O vacancy with added H and F near the interface of amorphous Al2O3 on bixbyite In2O3(001), 0.0 Å into the bixbyite In2O3 from interface 1
functional: TASK
remark: one site in one model; shallow levels aren't counted
stable charge with the Fermi level at the VBM of bixbyite In2O3: 2 e
stable charge with the Fermi level at the CBM of bixbyite In2O3: 0.00 e